r2SCAN+U predicts that Mn₂La₂SrO₇ in I4/mmm, tetragonal has a quadrupole coupling size (La) of 79.4 MHz, a highest NQR line (La) of 17.0 MHz, a field gradient Vzz (Mn) of 1.86 ×10²¹ V/m², a field gradient's asymmetry (Mn) of 0.00, a quadrupole coupling size (Mn) of 14.9 MHz and a highest NQR line (Mn) of 4.46 MHz.
r2SCAN+rVV10 gives TlNa₃At₄ in Cmmm, orthorhombic an electron density of states mass of 0.54 m_e, an effective density of conduction states at 300 K of 1e+19 per cm³, a distance to the next conduction band of 0.35 eV, a hole mass of 1.2 m_e, a hole density of states mass of 4.2 m_e and an effective density of valence states at 300 K of 2.2e+20 per cm³.
r2SCAN+rVV10 predicts that Sn₂CuBaSe₄ in Cmcm, orthorhombic has a volume of 26.2 Å³ per atom.
r2SCAN meta-GGA predicts that Al₂GaZn in P4/mmm, tetragonal has an elastic constant (C11) of 117 GPa, an elastic constant (C12) of 69.9 GPa, an elastic constant (C13) of 58.7 GPa, an elastic constant (C33) of 128 GPa, an elastic constant (C44) of 21.5 GPa and an elastic constant (C66) of 24.3 GPa.
r2SCAN+rVV10 gives ordered Ba₀.₅Sr₀.₅AuSb in P-3m1, trigonal a formation energy of -1.03 eV per atom.
r2SCAN meta-GGA predicts that Cu₂SrSbAs in P4/nmm, tetragonal has an electrons per atom (filled shells, Cu 3d) of 9.8, a band centre from the Fermi level (filled shells, Cu 3d) of -3.16 eV, an electrons per atom (filled shells, Sb 5s) of 1.7, a band centre from the Fermi level (filled shells, Sb 5s) of -9.73 eV, an electrons per atom (filled shells, Sb 5p) of 4.4 and a band centre from the Fermi level (filled shells, Sb 5p) of -2.95 eV.
r2SCAN meta-GGA predicts that IrNiY₆ in Pmc2₁, orthorhombic has a formation energy of -0.39 eV per atom.
r2SCAN meta-GGA gives Fe₂Mn in C2/m, monoclinic a shear modulus of 51.0 GPa, a Young's modulus of 133 GPa, a Poisson ratio of 0.30, a density of 7.49 g/cm³, a hydrostatic bulk modulus of 111 GPa and a universal anisotropy index of 2.5.
r2SCAN meta-GGA predicts that IrPd₃Ag₃O₈ in C2/m, monoclinic has an electrons per atom (filled shells, O 2p) of 4.9 and a band centre from the Fermi level (filled shells, O 2p) of -4.38 eV.
r2SCAN meta-GGA predicts that Ga₂V₃C in P4₁32, cubic has a mean Bader basin volume (V) of 10.1 Å³, a mean Bader basin volume (Ga) of 15.3 Å³ and a mean Bader basin volume (C) of 11.0 Å³.
r2SCAN meta-GGA predicts that Au₃Pd₄Y₂ in C2/m, monoclinic has a states at the Fermi level per eV per atom of its element (Y 4d) of 0.48, a states at the Fermi level per eV per atom of its element (Pd 4d) of 0.15 and a states at the Fermi level per eV per atom of its element (Au 5d) of 0.064.
r2SCAN meta-GGA gives RuRh6Ga in P4/mmm a bulk modulus of 265 GPa.